Calculated properties

| compound | symmetry | case | method | result |
|---|---|---|---|---|
| KTl | Cmce | neutral K vacancy (next to 4 K and 6 Tl), 24-atom cell | r2SCAN+D4 | calculated HOMO-LUMO gap 0.000 eV |
| Cu3Al | P63/mmc | (0001) surface, 8.4 Å film | PBEsol | specific surface energy 1.6 J/m^2 |